Computed values

* OsLi2CsCl8 (space group P-1): r2SCAN+rVV10 shifted to the HSE06 gap refractive index n (λ → ∞) 2.08, electronic part of the relative permittivity (εel) 4.33, optical constant n at 589 nm 2.14, static electronic birefringence 0.092, refractive-index anisotropy at 589 nm 0.852, direct absorption edge (α = 1 μm⁻¹) 1.67 eV
* C20H16N2O8 (space group P-1): r2SCAN+rVV10 shifted to the HSE06 gap refractive index n (λ → ∞) 1.86, electronic part of the relative permittivity (εel) 3.46, optical constant n at 589 nm 1.98, static electronic birefringence 0.434, refractive-index anisotropy at 589 nm 0.593, Abbe coefficient 6.4
* SbF3 (space group R-3): r2SCAN+rVV10 shifted to the HSE06 gap refractive index n (λ → ∞) 1.55, electronic part of the relative permittivity (εel) 2.41, optical constant n at 589 nm 1.57, static electronic birefringence 0.057, refractive-index anisotropy at 589 nm 0.062, Abbe coefficient 38; vs experiment: SbF3 (Ama2): refractive index = 1.574 (at 589 nm, least principal value)
* TaNb3S6 (space group P6322): r2SCAN shifted to the HSE06 gap refractive index n (λ → ∞) 4.08, electronic part of the relative permittivity (εel) 16.6, optical constant n at 589 nm 4.62, static electronic birefringence 0.111, refractive-index anisotropy at 589 nm 0.494, direct absorption edge (α = 1 μm⁻¹) 1.01 eV